Calculated properties

compound & case & method & remark & min. O–O NN distance [angstrom] & d_min(O–Ru) [angstrom] & d_min(O–Si) [angstrom] & min. Ru–Ru NN distance [angstrom] & d_min(Ru–Si) [angstrom] & min. Si–Si NN distance [angstrom] \\
\hline
amorphous Ru30Si45O25 & melt-quenched & GGA-PBEsol & its elements have begun to separate, so it may depend on the cell's size; a learned potential made the glass & 2.39 & 2.09 & 1.59 & 2.48 & 2.22 & 2.34 \\